Calculated properties

With DFT (PBEsol), we obtain for the S<sub>Se</sub> defect in NiSe<sub>2</sub> (space group Pa-3) (sublattice concentration 1/16) a density of states within about 0.4 eV of the Fermi level of 0.595 states/eV per atom.

With RPBE, we obtain for Os (space group P63/mmc) a density of states within about 0.4 eV of the Fermi level of 0.608 states/eV per atom.

Calculations on a neutral Nb vacancy (15-fold site) in Nb5Si3 (space group P63/mcm) (32-atom cell) with DFT (PBE) yield a density of states within about 0.4 eV of the Fermi level of 0.640 states/eV per atom.

With DFT (PBE), we obtain for Ba<sub>5</sub>Sn<sub>3</sub> (space group Fmmm) a density of states within about 0.4 eV of the Fermi level of 0.602 states/eV per atom.

Calculations on the (0001) surface of hcp Zn (space group P63/mmc) (10.2 Å film) with PBE+D4 (remark: doubtful) yield a density of states within about 0.4 eV of the Fermi level of 0.200 states/eV per atom.

Calculations on Cd<sub>5</sub>ZnP<sub>2</sub>As<sub>2</sub> (space group Cmmm) with DFT (PBE) yield a density of states within about 0.4 eV of the Fermi level of 0.079 states/eV per atom.

Calculations on the neutral v<sub>Li</sub> defect in LiBa<sub>3</sub>N (space group P6<sub>3</sub>/mmc) (supercell of 30 atoms) with DFT-LDA yield a density of states within about 0.4 eV of the Fermi level of 0.852 states/eV per atom.

With DFT (PBE), we obtain for Sn substituting for In in InGa2BP4 (space group P3m1) (1 in 4) a density of states within about 0.4 eV of the Fermi level of 0.093 states/eV per atom.

With DFT (PBE), we obtain for the neutral Ti<sub>Ir</sub> defect in Ti<sub>2</sub>IrPdSi<sub>4</sub> (space group Pm) (supercell of 32 atoms) a density of states within about 0.4 eV of the Fermi level of 0.488 states/eV per atom.

Calculations on the neutral v<sub>In</sub> defect (next to 6 Te) in In<sub>4</sub>Te<sub>3</sub> (space group R-3m) (supercell of 28 atoms) with r2SCAN+D4 yield a density of states within about 0.4 eV of the Fermi level of 0.394 states/eV per atom.

Calculations on LaOs4As12 (space group Im-3) with DFT (PBEsol) (remark: doubtful) yield a density of states within about 0.4 eV of the Fermi level of 0.295 states/eV per atom.

With r2SCAN meta-GGA, we obtain for the Sb<sub>Cu</sub> defect in SnCuO<sub>2</sub> (space group P4mm) (sublattice concentration 1/8) a density of states within about 0.4 eV of the Fermi level of 0.227 states/eV per atom.

Calculations on TiSn2Se6 (space group R-3) with r2SCAN+rVV10 yield a density of states within about 0.4 eV of the Fermi level of 0.363 states/eV per atom.

Calculations on ZnHf<sub>2</sub>N<sub>3</sub>I (space group P4/mmm) with DFT (PBEsol) (remark: doubtful) yield a density of states within about 0.4 eV of the Fermi level of 0.205 states/eV per atom.

Calculations on the S<sub>As</sub> defect in SrCu<sub>4</sub>As<sub>2</sub> (space group R-3m) (dopant: S, 12.5%) with r2SCAN meta-GGA yield a density of states within about 0.4 eV of the Fermi level of 0.211 states/eV per atom.

With DFT (PBEsol), we obtain for the neutral v<sub>Au</sub> defect in MnFeAuAl (space group F-43m) (supercell of 32 atoms) a density of states within about 0.4 eV of the Fermi level of 0.713 states/eV per atom, a spin polarisation near the Fermi level of 15.00 %, a net spin moment of the cell of 35.92 μB and a largest spin moment on one atom of 3.020 μB.

With r2SCAN meta-GGA, we obtain for TaNb<sub>2</sub>C<sub>3</sub> (space group P-3m1) a density of states within about 0.4 eV of the Fermi level of 0.322 states/eV per atom.

With WC, we obtain for Ta<sub>2</sub>WNb<sub>2</sub>MoC<sub>3</sub>N<sub>3</sub> (space group Cm) a density of states within about 0.4 eV of the Fermi level of 0.306 states/eV per atom.

With PBE+D3(BJ), we obtain for a neutral Se-on-S antisite in TaMoS2Se2 (space group P-6m2) (24-atom cell) (remark: doubtful) a density of states within about 0.4 eV of the Fermi level of 0.381 states/eV per atom.

With DFT-LDA, we obtain for the S<sub>C</sub> defect (next to 2 Mo, 1 V and 3 W) in V<sub>2</sub>W<sub>2</sub>MoC<sub>3</sub>N<sub>2</sub> (space group Cm) (dopant: S, 16.7%) a density of states within about 0.4 eV of the Fermi level of 0.251 states/eV per atom.

Calculations on the neutral Co<sub>Al</sub> defect in CoNiCuAl (space group I-4m2) (supercell of 32 atoms) with DFT (PBEsol) yield a density of states within about 0.4 eV of the Fermi level of 1.069 states/eV per atom, a spin polarisation near the Fermi level of -51.43 %, a net spin moment of the cell of 10.89 μB and a largest spin moment on one atom of 1.554 μB.

Calculations on the Li<sub>Si</sub> defect (next to 2 Ge and 2 Si) in Si<sub>2</sub>CGe (space group Pmm2) (sublattice concentration 1/16) with DFT (PBEsol) yield a density of states within about 0.4 eV of the Fermi level of 0.279 states/eV per atom.

Calculations on a neutral N vacancy (site 2 of 2) in Ti2NbN3 (space group Immm) (30-atom cell) with DFT (PBE) yield a density of states within about 0.4 eV of the Fermi level of 0.444 states/eV per atom.

With r2SCAN+rVV10, we obtain for a (11-20) slab of breithauptite (NiSb) (3.9-Å-thick slab) a density of states within about 0.4 eV of the Fermi level of 0.480 states/eV per atom.